Rh3Zn2Sb [P-3m1] was studied in vdW-DF-cx, where its DOS within ~0.2 eV of EF equals 0.576 states/eV per atom.

CdTiTeO6 [P312] was studied in PBEsol, where its ε(0) equals 17.6.

Within r²SCAN, SrCO3 [R3m] (+2% uniaxial strain along [1-100], other dimensions held) is found to have a computed VBM–CBM gap of 5.11 eV.

Within r²SCAN, Ag2CdPbO4 [I-42m] is found to have a DOS within ~0.2 eV of EF of 0.293 states/eV per atom.